DFT results

r²SCAN predicts that B$_{\mathrm{Al}}$ in monoclinic YAl$_3$N$_4$ [Cm] (atomically ordered alloy, substitution at the 2a Wyckoff site, 4 neighbouring N atoms, average site–N distance 1.92 Å) (remark: this charge state isn't settled) has a local moment on the B atom (charge +3, in its PAW sphere) of -0.02 μB.